DFT results

HSE06 run on V_O + H near the interface of o-Hf₀.₅Zr₀.₅O₂(100) on amorphous SiO₂, 5.7 Å into the a-SiO₂ from interface 1 (remark: one site in one model; not checked against measurements) finished: binding energy (positive if bound) relative to interstitial H 2.8 Å into the amorphous SiO2 (Fermi level at the CBM of orthorhombic Hf0.5Zr0.5O2) = -0.83 eV